{"compound": "rhombohedral Ba2IrNiZn6", "space_group": "R-3m", "method": "DFT (PBEsol)", "elastic constant C33 [GPa]": 74.75, "elastic constant C44 [GPa]": 42.14, "Poisson's ratio (Hill average)": 0.333, "longitudinal speed of sound in a polycrystal [km/s]": 3.615, "transverse speed of sound in a polycrystal [km/s]": 1.810, "elastic Debye temperature [K]": 219.7}
{"compound": "Cs2Na2LiBr5", "space_group": "C2/m", "method": "HSE06 hybrid DFT", "density [g/cm³]": 3.468, "mean distance to the nearest neighbour [Å]": 3.030, "lattice constant a [Å]": 16.12, "lattice constant b [Å]": 4.571, "lattice constant c [Å]": 11.35, "β of the conventional cell [°]": 124.7}
{"compound": "rhombohedral ordered Cd0.75Hg0.25S0.5Se0.5", "space_group": "R3m", "system": "In(Hg) defect, 1 in 4", "method": "HSE06 hybrid DFT", "remark": "doubtful", "substitution energy [eV]": -0.31}
{"compound": "stannite copper zinc tin selenide", "system": "Pt(Sn) defect, 1 in 4", "method": "r2SCAN meta-GGA", "substitution energy [eV]": 1.63}